1. Sc4InSnC2 [P-6m2]: DFT-PBEsol density of states within about 0.2 eV of the Fermi level 0.483 states/eV per atom, shear modulus (Hill average) 61.05 GPa, Young's modulus (Hill average) 150.9 GPa, elastic constant C11 190.3 GPa, elastic constant C12 63.49 GPa, elastic constant C13 41.62 GPa
2. CuNi2PdSc4 [R-3m, #166]: DFT-PBEsol density of states within about 0.2 eV of the Fermi level 0.656 states/eV per atom, shear modulus (Hill average) 46.63 GPa, Young's modulus (Hill average) 123.3 GPa, elastic constant C11 177.3 GPa, elastic constant C12 85.86 GPa, elastic constant C13 81.98 GPa
3. ordered Si0.5Ge0.125Sn0.375 [P2, #3]: DFT (LDA) density of states within about 0.2 eV of the Fermi level 0.038 states/eV per atom
4. ScGe2 [Cmcm], +1% biaxial strain in the (001) plane: HSE12s density of states within about 0.2 eV of the Fermi level 0.363 states/eV per atom, energy relative to the unstrained cell 1.874 meV/atom, mean in-plane stress, positive in tension 1.626 GPa
5. CGe5Si2 [Cmm2, #35], at a pressure of 12 GPa: DFT-r2SCAN density of states within about 0.2 eV of the Fermi level 0.036 states/eV per atom
6. Al2Co3V [P4/mmm, #123], uniaxial strain ∥ [001]: +2.4%, transverse dimensions constant: DFT-r2SCAN density of states within about 0.2 eV of the Fermi level 0.556 states/eV per atom, spin polarisation near the Fermi level 72.25 %, largest spin moment on one atom 1.107 μB, energy relative to the unstrained cell 5.355 meV/atom, uniaxial stress, positive in tension 6.158 GPa
7. NbRu5Si4 [P4/mmm, #123]: DFT-r2SCAN (remark: doubtful) density of states within about 0.2 eV of the Fermi level 0.318 states/eV per atom
8. ordered Ga0.25In0.75As [P-3m1, #164], +4.5% [1-100]/[0001] shear strain: DFT (LDA) (remark: doubtful) density of states within about 0.2 eV of the Fermi level 0.440 states/eV per atom
9. Co2Sn2Ge [P-3m1]: DFT-HSE06 density of states within about 0.2 eV of the Fermi level 0.337 states/eV per atom, elastic constant C11 146.5 GPa, elastic constant C12 168.2 GPa, elastic constant C13 113.6 GPa, elastic constant C33 150.9 GPa, elastic constant C44 49.59 GPa
10. Au4In3 [I4/mmm, #139]: DFT-r2SCAN density of states within about 0.2 eV of the Fermi level 0.270 states/eV per atom
11. CGeSi6 [P3m1, #156]: r2SCAN+SOC density of states within about 0.2 eV of the Fermi level 0.070 states/eV per atom
12. BLuPt3 [P4mm, #99]: DFT-PBEsol density of states within about 0.2 eV of the Fermi level 0.197 states/eV per atom, shear modulus (Hill average) 56.86 GPa, Young's modulus (Hill average) 156.4 GPa, elastic constant C11 284.8 GPa, elastic constant C12 170.3 GPa, elastic constant C13 178.4 GPa
13. AgCuFe2O4 [P-6m2, #187]: AM05+SOC density of states within about 0.2 eV of the Fermi level 0.850 states/eV per atom, largest spin moment on one atom 1.040 μB, largest orbital moment on one atom, in size 0.116 μB
14. L12 FePt3 [Pm-3m]: DFT-PBEsol (remark: not the ground state) density of states within about 0.2 eV of the Fermi level 1.201 states/eV per atom, mean Fermi velocity 3.058 10⁵ m/s, spin polarisation near the Fermi level -42.82 %, largest spin moment on one atom 3.197 μB [experiment: ordered moment 3.3 μB (for Fe)]
15. WC-type SZr, -1% biaxial strain parallel to (10-10): DFT-PBEsol density of states within about 0.2 eV of the Fermi level 0.131 states/eV per atom, energy relative to the unstrained cell 3.085 meV/atom, mean in-plane stress, positive in tension -2.912 GPa
16. As3GaP2Sb4 [I-4m2, #119]: r2SCAN+rVV10 density of states within about 0.2 eV of the Fermi level 0.319 states/eV per atom
17. In2IrMg4Pd [P-6m2, #187], fixed Mg4IrNiIn2 cell: DFT-PBEsol density of states within about 0.2 eV of the Fermi level 0.487 states/eV per atom
18. NbCoMo4 [Cmm2], +0.8% biaxial strain in the (001) plane: HISS density of states within about 0.2 eV of the Fermi level 0.473 states/eV per atom, energy relative to the unstrained cell 2.959 meV/atom, mean in-plane stress, positive in tension 3.895 GPa
19. Ti4RhPd [P4/mmm]: rev-vdW-DF2 density of states within about 0.2 eV of the Fermi level 0.687 states/eV per atom
20. SnV2 [I4/mmm, #139], +2% biaxial strain parallel to (100): WC density of states within about 0.2 eV of the Fermi level 0.675 states/eV per atom, mean Fermi velocity 3.234 10⁵ m/s
21. HfNi2Si3 [P-4m2, #115]: DFT-HSE06 density of states within about 0.2 eV of the Fermi level 0.240 states/eV per atom, shear modulus (Hill average) 48.94 GPa, Young's modulus (Hill average) 133.1 GPa, elastic constant C11 277.1 GPa, elastic constant C12 85.95 GPa, elastic constant C13 112.0 GPa
22. AuCu2S4Sb [I-42m, #121]: DFT-r2SCAN density of states within about 0.2 eV of the Fermi level 0.087 states/eV per atom
23. V2W [I4/mmm], on the lattice of Ta2W: WC density of states within about 0.2 eV of the Fermi level 1.525 states/eV per atom, mean Fermi velocity 2.968 10⁵ m/s
24. MoNW [P2/m, #10]: DFT-PBEsol density of states within about 0.2 eV of the Fermi level 0.546 states/eV per atom, Drude plasma energy (mean over directions) 4.577 eV, resistivity times mean free path, ρλ (mean over directions) 10.32 10⁻¹⁶ Ω m²